We ran r2SCAN with HSE06 band edges on Cl on O's site in rhombohedral BaTiO3 [R3m] (in the growth that favours it most) (remark: further charges may be stable) and found that its formation energy with Fermi level at valence band top (charge +1) is -1.24 eV.